r2SCAN run on Li3Cu2Zn4 (space group P-3m1, No. 164) finished: formation energy = -0.17 eV per atom
r2SCAN run on Zn2BeTe3 (space group Cmc2_1, No. 36), temperature: 300 finished: lattice thermal conductivity along c at 300 K by the Boltzmann equation in r2SCAN = 14.16 W/(m K), rise in the lattice thermal conductivity in r2SCAN at 300 K with one isotope of each element = 4.0 %
r2SCAN run on Be4Si3P2Se3 (space group P-4m2), temperature: 300, grain: 20 finished: lattice thermal conductivity along c at 300 K by the Boltzmann equation in r2SCAN = 30.53 W/(m K)
DD-r2SCANH with spin-orbit coupling run on LiGeBS4 (space group I-4) finished: excess of the least direct gap over the band gap by DD-r2SCANH = 0.41 eV
r2SCAN run on BeAl2GeN4 (space group I-42m, No. 121) finished: density = 4.04 g/cm³, energy above competing phases = 38 meV/atom, cohesive energy = 5.41 eV/atom
r2SCAN run on Ge5S6 (space group F-43m, No. 216) finished: calculated least direct gap = 1.85 eV
an optimally tuned hybrid with spin-orbit coupling run on Pd2I3Br (space group P-4, No. 81) finished: calculated band gap = 1.80 eV
r2SCAN+U run on Sr6Cu2O9 (space group P4/mnc) finished: volume = 15.0 Å³ per atom